Computed values

Calculations on V4GaC2As [P-6m2] with HSE06 yield a computed band gap of 0.00 eV.
Calculations on LiS [P-1] with B1WC yield a computed band gap of 2.72 eV.
With SG4, we obtain for Ti2MoNi [Cmmm] a computed band gap of 0.00 eV.
Calculations on B5P3Sb2 [R3m] (+2% biaxial strain in the (0001) plane) with TASK yield a computed band gap of 0.48 eV.
With r²SCAN+SOC, we obtain for Sc2Cd [Cmcm] a computed band gap of 0.00 eV.
Calculations on Mg2PbZnSe4 [I-42m] (on the lattice of Mg2HgZnSe4) with HISS+SOC yield a computed band gap of 1.50 eV.
Calculations on RbBrF2 [P6_3/mmc] (-1% biaxial strain in the (0001) plane) with PBEsol yield a computed band gap of 2.75 eV.
Experiment gives unstrained Cu2MnSnSe4 (kesterite, I-4) a band gap of 0.88 eV (direct). Calculations on stannite Cu2MnSnSe4 (+1% biaxial strain in the (001) plane) with PBEsol yield a computed band gap of 0.00 eV.
Calculations on Y2In2AlN5 [R-3m] with WC yield a computed band gap of 1.35 eV.
With HSE06, we obtain for MgZn4S3Te2 [R3m] a computed band gap of 1.27 eV.
Calculations on SrCa3O4 [Pm-3m] with rSCAN yield a computed band gap of 3.94 eV.
Calculations on Ta4CoGe [I422] with LDA yield a computed band gap of 0.00 eV.